Calculated properties

crystal; space group; method; remark; highest-frequency Γ mode without LO–TO splitting [1/cm]
InAl3Sb4; R3m; PBEsol; without LO-TO splitting; 320